InGaZnO4 (P2/m), Zn on Ga's site, with its cations ordered, net spin 1 μB at charge 0 and 0 μB at charge -1 / HSE06 + one-dimensional multiphonon theory (remark: other routes probably dominate; such values missed their lab check badly, and real capture can be far faster) / direct multiphonon capture cross-section at 150 K (hole capture at charge -1): 5.4e-15 cm² / direct multiphonon capture cross-section at 450 K (hole capture at charge -1): 1.5e-15 cm² / direct multiphonon capture coefficient at 300 K (hole capture at charge -1): 2.1e-08 cm³/s / activation energy of the capture cross-section near 300 K (hole capture at charge -1): -0.03 eV
4H-SiC (P63mc), Be on C's site, on the quasi-cubic site of C, net spin 2 μB at charge 0 and 1 μB at charge -1 / HSE06 + one-dimensional multiphonon theory (remark: the same atoms are lower as another defect; the spin is unsure; the carrier changes its orbital on the way; from an extrapolated curve; other routes probably dominate; such values missed their lab check badly, and real capture can be far faster) / direct multiphonon capture cross-section at 150 K (hole capture at charge -1): 1.8e-19 cm² / direct multiphonon capture cross-section at 450 K (hole capture at charge -1): 5.1e-19 cm² / direct multiphonon capture coefficient at 300 K (hole capture at charge -1): 2e-12 cm³/s / activation energy of the capture cross-section near 300 K (hole capture at charge -1): 0.04 eV